First-principles data

crystal; space group; method; birefringence; refractive index
pyrochlore Pb2Ta2O7; Fd-3m; r2SCANh, of the electrons alone, at long wavelengths; 0.000; 2.405
LiNbWO6 (lithium niobium tungsten oxide); P1; r2SCANh, of the electrons alone, at long wavelengths; 0.479; 1.965
W3Nb2HfMgLi2O18; P3; r2SCAN, of the electrons alone, at long wavelengths; 0.053; 2.212
orthorhombic CuSrO2; -; HSE06, on the structure from r2SCAN+U, of the electrons alone, at long wavelengths; 0.495; 2.057